With PBEsol, we obtain for orthorhombic AuCuAl4 (Cccm) (ε_[100] = -1.2%, uniaxial) an atomic volume of 15.7 Å^3/atom.

Calculations on trigonal TiSn3S3Se5 (P3m1) with MACE-MPA-0+D3(BJ) (machine-learned potential) yield a ΔHf of -0.62 eV atom⁻¹.

With SCAN, we obtain for monoclinic ScGeSbTe4 (P2) (remark: doubtful: it includes the strain energy of another functional's geometry) an energy relative to the ordered F222 structure of 10.89 meV atom⁻¹.

With PBEsol, we obtain for orthorhombic RuOS (Pmn2_1) (+0.8% (001) biaxial strain) a strain energy per atom of 1.728 meV atom⁻¹ and an average in-plane stress (σxx + σyy)/2 (tensile > 0) of 3.080 GPa.

With r2SCAN, we obtain for B1 lithium bromide (at 6 gigapascals) a melting temperature of 1635 K. Experiment gives LiBr (Fm-3m) at ambient pressure a melting point of 823 K.

With PBE, we obtain for orthorhombic MgZn2O3 (C222) an atomic volume of 12.3 Å^3/atom.

With SCAN, we obtain for trigonal In6SbAs5 (P3m1) (remark: doubtful: it includes the strain energy of another functional's geometry) a ΔHf of -0.29 eV atom⁻¹.

Calculations on orthorhombic ordered Sn0.25Ge0.75S (Cmmm) with PET-OMat-S (machine-learned potential) yield a compression modulus of 66 GPa.

With vdW-DF-C09, we obtain for hexagonal ordered Pd2Ge0.5Sn0.5 (P-6m2) a density of electronic states g(E) within roughly 0.2 eV on either side of the Fermi level of 0.464 states/eV per atom.

Calculations on cubic YRh3C (Pm-3m) (ε_[111] = +1.5%, uniaxial) with PBE0 yield a calculated band gap Eg of 0.00 eV.

Calculations on BaAl2TiO6 (R32) (at 4.5 GPa) with GLLB-SC yield a calculated band gap Eg of 3.06 eV.

With GFN1-xTB (tight binding), we obtain for trigonal Bi3Te2Se (P3m1) a shear modulus (VRH average) of 17.77 GPa, an E_Hill of 48.77 GPa, an elastic stiffness constant C11 of 88.52 GPa, an elastic stiffness constant C12 of 49.85 GPa, an elastic stiffness constant C13 of 55.52 GPa and an elastic stiffness constant C33 of 76.00 GPa.

Calculations on monoclinic ZnIn2Se2Te2 (C2) with SevenNet-l3i5 (machine-learned potential) yield a ΔHf of -0.49 eV atom⁻¹.

Calculations on monoclinic TaSnSe4 (P2/m) (at the lattice parameters of TaPtSe4) with r2SCAN+D3(BJ) yield an average nearest-neighbor distance of 2.579 Å and a mean Sn-site bond distance (CN = 6) of 2.679 Å.

Calculations on tetragonal Ni2HgSi (P4/mmm) (at 8 gigapascals) with PBE yield a unit cell dimension a of 2.814 Å, a cell length c of 6.511 Å, a theoretical density of 11.14 g/cm^3, an average nearest-neighbor distance of 2.471 Å, a smallest first-neighbour distance of nickel of 2.357 Å and a maximum distance from Ni to its first-shell neighbors of 2.816 Å.

Calculations on corundum-type titanium sesquioxide (R-3c) (+3% biaxial (0001) strain at constant perpendicular cell length) with PBEsol (remark: doubtful) yield a density of electronic states g(E) within roughly 0.2 eV on either side of the Fermi level of 0.379 states/eV per atom.